{"formula": "Rb2MgMnF6", "sg": "P4/mmm", "case": "neutral Rb interstitial, 30-atom cell", "xc": "MGGAC", "remark": "not the ground state", "net spin magnetisation per cell [μ_B]": 14.1, "largest local magnetic moment (spin contribution) [μ_B]": 4.634}
{"formula": "ordered Ag2S0.5Se0.5", "sg": "P4mm, #99", "case": "Hg(Ag), sublattice concentration 1/16", "xc": "vdW-DF-cx", "net spin magnetisation per cell [μ_B]": 0.925, "largest local magnetic moment (spin contribution) [μ_B]": 0.153}
{"formula": "Mg2PN3", "sg": "Cmc21, #36", "case": "Ir(Mg), sublattice concentration 1/12", "xc": "r²SCAN+rVV10", "net spin magnetisation per cell [μ_B]": 1, "largest local magnetic moment (spin contribution) [μ_B]": 0.506}
{"formula": "Mg2Cd4SeTe5", "sg": "P3m1", "case": "I substituting for Te (site 1 of 5), 1 in 15", "xc": "HSE06", "remark": "doubtful", "net spin magnetisation per cell [μ_B]": 0.000, "largest local magnetic moment (spin contribution) [μ_B]": 0.000}